Simulation summary

We ran HSE06 on r²SCAN geometries on an O atom (bonded to 1 Ga and 2 Zn; 3.21 Å from the defect) at an O vacancy holding one H (charge +1; as H on metal; the missing O was bonded to 2 Ga and 1 Zn; nearest metals Ga at 1.8 Å, Ga at 2.2 Å, Zn at 2.4 Å, Ga at 2.9 Å and Ga at 3.1 Å) in amorphous Ga-Zn oxide (Ga:Zn = 5:1) (remark: such values missed their lab check; a learned potential made the glass) and found that its ¹⁷O NMR quadrupolar coupling parameter C_Q is 5.09 MHz.
When a Si vacancy with added H near the interface of nitrided SiO2 on 4H-SiC(11-20) (2.2 Å into the 4H-SiC from interface 1) is calculated with hybrid DFT (HSE06) (remark: one site in one model; the defect moves or rebonds away from this site; includes a wider rearrangement of the stack; not checked against measurements), the ΔE_rxn of passivation by atom exchange with molecular H2 (< 0 if exothermic, mid-gap Fermi level in 4H-SiC) is -1.11 eV.
We ran rev-vdW-DF2 on the band of the bend of OH bonded to Hf and two Zr (the lower in wavenumber of 2 such; one mode per cell) at the reacting site after the step O-HfCl3* + H2O → O-HfCl2(OH)* + HCl (earlier: HfCl4 binds at O-H and loses Cl as HCl) on (-111) facet of monoclinic ZrO2 hydroxylated to 4.5 bridging OH sites per nm² (1.3 nm² cell) (remark: not checked against measurements; the product may have lower forms) and found that its integrated IR absorption intensity per cell, polarised along the surface normal is 17 km/mol.
We ran r²SCAN+rVV10 on a Ti atom (in C6H18N3Ti; bonded to 3 N, and to As of the surface) of the adsorbed product of the step Ti(NMe2)4 → Ti(NMe2)3* + NMe2* on clean GaAs(110) surface (coverage 0.74 per nm²) (remark: the product may have lower forms) and found that its shortest Ti-N bond distance is 1.86 angstrom, its maximum bond distance r_max(Ti–N) is 2.12 angstrom, its distance from adsorbate Ti to the bonded surface As atom is 2.58 angstrom and its height along the surface normal, measured from the adsorbate-free slab's topmost heavy atom is 1.7 angstrom.
We ran DFT (r2SCAN) on Si dangling-bond defect of the Si_2O≡Si type near the interface of HfSiO4 on Si(001) (0.7 Å into the Si from interface 1, the upper (001) face of Si against HfSiO4, total charge +1, reaction: Si-H → bare Si + H in a nearby bond) (remark: one path at one site in one model; only H's modes are counted; the same calculation in HSE06 missed its lab check) and found that its zero-point energy correction to the forward activation energy, with hydrogen is -0.069 eV, its ZPE correction to the forward barrier (D) is -0.049 eV, its ZPE correction to the reverse activation energy (H) is -0.062 eV, its ΔZPE‡_rev (D) is -0.044 eV, its zero-point energy contribution to ΔE of reaction, with hydrogen is -0.007 eV and its zero-point energy contribution to ΔE of reaction, with deuterium is -0.005 eV.
We ran r²SCAN+rVV10 on HBr on GaN(10-10) capped by one F per surface Ga and one H per surface N (coverage 1.01 per nm², intact) and found that its slab deformation energy is 0.03 eV, its adsorbate distortion energy is 0.00 eV, its E_int between the deformed adsorbate and surface is -0.52 eV, its nonlocal dispersion component of E_ads is -0.16 eV, its adsorption ΔZPE is 0.04 eV and its largest harmonic wavenumber of the adsorbed species is 2544 cm-1.
When Al(CH3CH(CH2)CH3)2(iPr-amd) adsorbed on Al-terminated Ni2Al3(10-11) (iPr-amd: N,N'-diisopropylacetamidinate) is calculated with detailed balance with unit sticking on r²SCAN+rVV10//rev-vdW-DF2 (remark: the same calculation in rev-vdW-DF2 missed its lab check on binding energies; some starts fell apart, so it may be short-lived), the desorption rate constant at 200 °C, log10(k/s⁻¹) is 3.6, the desorption rate constant at 300 °C, log10(k/s⁻¹) is 6.8 and the desorption rate constant at 400 °C, log10(k/s⁻¹) is 9.0.
When NiCl2(ads) → NiCl(ads) + Cl(ads) over Cl-precovered (6.9 per nm²) Ni/Si-terminated NiSi(111) (1.16 nm² cell) is calculated with r²SCAN+rVV10//rev-vdW-DF2 (remark: the same calculation in rev-vdW-DF2 missed its lab check on clean surfaces' barriers; the saddle has no imaginary mode on a rigid slab; the layer rearranges into a higher form than its reference, and a lower one may exist), the transition-state energy relative to the gas-phase reactant is -1.73 eV and the transition-state destabilisation relative to the clean surface, both energies referenced to the gas (positive = less stable) is 2.07 eV.
When gaseous SnH2I2 (name: dihydridodiiodotin) is calculated with binary-encounter-Bethe (BEB) theory on G0W0 levels//ωB97X-D3(BJ) (remark: not checked against measurements), the peak position of the electron-impact ionization cross section is 52 eV.
We ran DFT-PBEsol on antipolar orthorhombic (Pbca) Hf0.5Zr0.5O2 with Ba on 3.12% of the cation sites and compensating vacancies on 1.56% of the O sites (clamped to the polar phase's (111) plane at -3% biaxial strain, in its own lowest orientation, one quasi-random Zr16Hf15BaO63 cell) (remark: not checked against measurements) and found that its shortest edge length of the pseudo-cubic unit cell is 4.967 angstrom, its intermediate pseudocubic lattice parameter is 5.046 angstrom and its long-axis lattice parameter of the pseudocubic cell is 5.194 angstrom.
We ran r²SCAN+rVV10//rev-vdW-DF2 on the reaction TiCpCl3* → TiCpCl2* + Cl* on Al-terminated γ-TiAl(110) precovered with 17.5 Al per nm² (1.37 nm² cell) (remark: the same calculation in rev-vdW-DF2 missed its lab check on clean surfaces' barriers; the energy of spin polarization is rev-vdW-DF2's; the slab's lower magnetic state isn't used; it binds differently on the clean surface; the clean surface's value is doubtful) and found that its transition-state destabilisation relative to the clean surface, both energies referenced to the gas (positive = less stable) is -0.50 eV.
When perovskite-type BaZrO3 in which hafnium replaces 4 of the zirconium atoms in 8 formula units (one quasi-random cell, stress-free, space group P42/mmc, pseudocubic axes a ≤ b ≤ c, single domain at 0 K and fixed strain) is calculated with r²SCAN+rVV10 with PBEsol's Born charges and ε∞ (remark: this method missed its lab check), the Tr(ε_static)/3 is 41.4, the static ε_r (E ∥ a) is 41.4, the static dielectric tensor component ε_bb is 41.4 and the static permittivity ε_c is 41.5.
When an isolated slab with 6 metal-atom layers built from bulk ferroelectric Pca21 HfO2 in the (010) orientation (polar axis c, with 3 H2O taken up on each face per 26 Å² cell) is calculated with one-shot HSE06 on r²SCAN+rVV10 orbitals and geometries (remark: the same calculation in r2SCAN+rVV10 missed its lab check; the bare film is only metastable), the E_ads per H2O on the clean slab (negative if exothermic) is -1.241 eV.
We ran DFT (r2SCAN) on a Ge dangling bond (O_3≡Ge•) near the nitrided GeO2/Ge(001) interface (5.1 Å into the amorphous GeO2 from interface 1, total charge 0, reaction: Ge• + HCl → Ge-Cl + H) (remark: one path at one site in one model; not checked against measurements) and found that its ΔE_rxn (separated reactants → separated products) is 0.79 eV.
When substitutional magnesium on the gallium site (MgGa) in zinc blende GaP (F-43m, cubic) (charge -1, atom: Ga with 4 P at 2.32 to 2.37 Å, 3.9 Å from the defect) is calculated with DFT (r2SCAN), the ground-state Bader charge of Ga is 0.80 e and the change in Ga Bader charge relative to the perfect crystal is 0.00 e.
When H2 adsorbed on fluorinated wurtzite ZnO(10-10), with 11.9 F per nm² (coverage 0.75 per nm², intact) is calculated with r²SCAN+rVV10 (remark: the surface is metastable, as it has a lower form), the net QTAIM charge of the adsorbate is 0.01 e and the shift in the local vacuum level above the surface upon adsorption is -0.03 eV.